First-principles data

[r2SCAN] ErRu₂Si₂ (space group I4/mmm, no. 139): Bader volume averaged over Er sites = 15.2 Å3, Bader volume averaged over Ru sites = 19.4 Å3, Bader volume averaged over Si sites = 13.8 Å3
[r2SCAN+rVV10] C₆H₁₀N₄ (space group P2₁/c, no. 14): Bader volume averaged over C sites = 7.3 Å3, Bader volume averaged over H sites = 5.5 Å3, Bader volume averaged over N sites = 14.2 Å3
[r2SCAN+rVV10] Y₆Te₃SeS₂ (space group C2/m, no. 12): Bader volume averaged over Y sites = 16.5 Å3, Bader volume averaged over Te sites = 39.2 Å3, Bader volume averaged over Se sites = 31.0 Å3, Bader volume averaged over S sites = 27.9 Å3
[r2SCAN] TlAgCaF₆ (space group P4₂nm, no. 102): Bader volume averaged over Tl sites = 15.4 Å3, Bader volume averaged over Ag sites = 20.4 Å3, Bader volume averaged over Ca sites = 12.1 Å3, Bader volume averaged over F sites = 16.7 Å3
[r2SCAN] LiTaSe₃ (space group C2, no. 5): Bader volume averaged over Li sites = 3.8 Å3, Bader volume averaged over Ta sites = 13.5 Å3, Bader volume averaged over Se sites = 33.4 Å3
[r2SCAN+rVV10] CLYC (Cs₂LiYCl₆): Bader volume averaged over Cs sites = 36.2 Å3, Bader volume averaged over Li sites = 3.7 Å3, Bader volume averaged over Y sites = 13.6 Å3, Bader volume averaged over Cl sites = 31.7 Å3
[r2SCAN+rVV10] Sr₂NI (space group P6₃/mmc, no. 194): Bader volume averaged over Sr sites = 19.5 Å3, Bader volume averaged over N sites = 23.8 Å3, Bader volume averaged over I sites = 43.5 Å3
[r2SCAN] SrVGe3 (space group P63/mmc): Bader volume averaged over Sr sites = 17.3 Å3, Bader volume averaged over V sites = 11.9 Å3, Bader volume averaged over Ge sites = 23.1 Å3
[r2SCAN] Ta₃V₂Ru (space group P4/mmm, no. 123): Bader volume averaged over Ta sites = 16.9 Å3, Bader volume averaged over V sites = 12.2 Å3, Bader volume averaged over Ru sites = 18.6 Å3
[r2SCAN] MgNi₂Pt₉ (space group P4/mmm, no. 123): Bader volume averaged over Mg sites = 4.8 Å3, Bader volume averaged over Ni sites = 9.9 Å3, Bader volume averaged over Pt sites = 16.7 Å3
[r2SCAN] Ca₃Au₃Si (space group C2/m, no. 12): Bader volume averaged over Ca sites = 14.5 Å3, Bader volume averaged over Au sites = 33.5 Å3, Bader volume averaged over Si sites = 19.8 Å3
[r2SCAN] BaSrO₂ (space group R3̄m, no. 166): Bader volume averaged over Ba sites = 24.0 Å3, Bader volume averaged over Sr sites = 17.6 Å3, Bader volume averaged over O sites = 17.5 Å3
[r2SCAN+rVV10] CdInIBr4 (space group C2/m): Bader volume averaged over Cd sites = 21.4 Å3, Bader volume averaged over In sites = 19.2 Å3, Bader volume averaged over I sites = 48.4 Å3, Bader volume averaged over Br sites = 39.6 Å3
[r2SCAN+U] ScMoF₆ (space group Fm3̄m, no. 225): Bader volume averaged over Sc sites = 8.1 Å3, Bader volume averaged over Mo sites = 12.9 Å3, Bader volume averaged over F sites = 16.3 Å3
[r2SCAN] Li₃BO₃ (space group P2₁/c, no. 14): Bader volume averaged over Li sites = 2.9 Å3, Bader volume averaged over B sites = 1.5 Å3, Bader volume averaged over O sites = 16.6 Å3
[r2SCAN] PdAuF₆ (space group P1̄, no. 2): Bader volume averaged over Pd sites = 10.7 Å3, Bader volume averaged over Au sites = 17.6 Å3, Bader volume averaged over F sites = 13.5 Å3
[r2SCAN] Ni₅Ga (space group C2/m, no. 12): Bader volume averaged over Ni sites = 10.9 Å3, Bader volume averaged over Ga sites = 10.9 Å3
[r2SCAN] WMoNi₂ (space group Pm, no. 6): Bader volume averaged over W sites = 14.8 Å3, Bader volume averaged over Mo sites = 13.8 Å3, Bader volume averaged over Ni sites = 11.6 Å3
[r2SCAN] ZrRuRhIn (space group F4̄3m, no. 216): Bader volume averaged over Zr sites = 12.7 Å3, Bader volume averaged over Ru sites = 19.4 Å3, Bader volume averaged over Rh sites = 19.2 Å3, Bader volume averaged over In sites = 15.8 Å3
[r2SCAN] Sr₃CaZn₈ (space group R3m, no. 160): Bader volume averaged over Sr sites = 19.6 Å3, Bader volume averaged over Ca sites = 15.2 Å3, Bader volume averaged over Zn sites = 23.2 Å3
[r2SCAN] Ce₂Al₃Ge₄ (space group Cmce, no. 64): Bader volume averaged over Ce sites = 21.1 Å3, Bader volume averaged over Al sites = 10.2 Å3, Bader volume averaged over Ge sites = 27.2 Å3
[r2SCAN+rVV10] SrYAgTeSe₂ (space group Cmcm, no. 63): Bader volume averaged over Ag sites = 20.7 Å3, Bader volume averaged over Sr sites = 20.2 Å3, Bader volume averaged over Y sites = 15.6 Å3, Bader volume averaged over Te sites = 38.8 Å3, Bader volume averaged over Se sites = 35.5 Å3
[r2SCAN] YAg₂Al₃ (space group P6/mmm, no. 191): Bader volume averaged over Y sites = 16.9 Å3, Bader volume averaged over Ag sites = 24.4 Å3, Bader volume averaged over Al sites = 15.3 Å3
[r2SCAN+U] RbCeHg₂I₈ (space group P1̄, no. 2): Bader volume averaged over Rb sites = 31.5 Å3, Bader volume averaged over Ce sites = 22.6 Å3, Bader volume averaged over Hg sites = 28.6 Å3, Bader volume averaged over I sites = 54.4 Å3
[r2SCAN] Ti2MnCu (space group P4/mmm): Bader volume averaged over Ti sites = 10.3 Å3, Bader volume averaged over Mn sites = 16.6 Å3, Bader volume averaged over Cu sites = 17.2 Å3
[r2SCAN] Ni₆Cu₅Ge (space group Immm, no. 71): Bader volume averaged over Ni sites = 11.0 Å3, Bader volume averaged over Cu sites = 10.8 Å3, Bader volume averaged over Ge sites = 12.4 Å3
[r2SCAN] YScNi (space group C2/m, no. 12): Bader volume averaged over Y sites = 20.9 Å3, Bader volume averaged over Sc sites = 18.6 Å3, Bader volume averaged over Ni sites = 27.1 Å3
[r2SCAN+U] TbNi(SO₄)(OH)₃ (space group P2₁2₁2₁, no. 19): Bader volume averaged over Tb sites = 13.5 Å3, Bader volume averaged over Ni sites = 8.9 Å3, Bader volume averaged over H sites = 2.9 Å3, Bader volume averaged over S sites = 3.4 Å3, Bader volume averaged over O sites = 14.1 Å3
[r2SCAN] NaSbO₂F₂ (space group P2₁/c, no. 14): Bader volume averaged over Na sites = 8.1 Å3, Bader volume averaged over Sb sites = 8.7 Å3, Bader volume averaged over O sites = 14.5 Å3, Bader volume averaged over F sites = 15.0 Å3
[r2SCAN] MgS (space group Pmmn, no. 59): Bader volume averaged over Mg sites = 6.4 Å3, Bader volume averaged over S sites = 41.9 Å3
[r2SCAN] Mn₄FeC₂ (space group C2, no. 5): Bader volume averaged over Mn sites = 10.3 Å3, Bader volume averaged over Fe sites = 10.5 Å3, Bader volume averaged over C sites = 10.0 Å3
[r2SCAN] Y₃CoGa (space group C2/m, no. 12): Bader volume averaged over Y sites = 19.8 Å3, Bader volume averaged over Co sites = 28.9 Å3, Bader volume averaged over Ga sites = 33.0 Å3